- Ag₂Sn₃ [P3̄m1, No. 164]: DFT (LDA) computed band gap 0.0 eV
- TiNbAs₂Cl₂ [P2/m, No. 10]: DFT-HSE06 computed band gap 0.0 eV
- In2AlN3 [P-3m1], at 8 GPa: GW (G0W0@PBE) computed band gap 1.9 eV
- GeSiO₄ [Cmmm, No. 65], -1.6% strain applied along the [100] axis: DFT-PBEsol computed band gap 3.1 eV